Simulation summary

Task: estimate the DFT-r2SCAN result for Ni3PtAl4 [P4/mmm].
Answer: plasma energy ħω_p 6.41 eV, square root of the mean-square Fermi velocity 7.10 ×10⁵ m/s, interconnect figure of merit ρλ 8.73 ×10⁻¹⁶ Ω m², smallest principal plasma frequency 6.12 eV, largest principal plasma frequency 6.55 eV and product of resistivity and electron mean free path along the most favourable axis 8.14 ×10⁻¹⁶ Ω m²

Task: estimate the DFT-r2SCAN result for SrPd9Ga3 [C2/m].
Answer: plasma energy ħω_p 3.91 eV, square root of the mean-square Fermi velocity 4.92 ×10⁵ m/s, interconnect figure of merit ρλ 16.8 ×10⁻¹⁶ Ω m², smallest principal plasma frequency 3.71 eV, largest principal plasma frequency 4.13 eV and product of resistivity and electron mean free path along the most favourable axis 15.4 ×10⁻¹⁶ Ω m²